{"formula": "CuPt-ordered InAlP2", "sg": "R3m", "case": "neutral P-on-Al antisite, 28-atom cell, from the pure elements", "xc": "DFT-PBE", "formation energy [eV]": 2.78}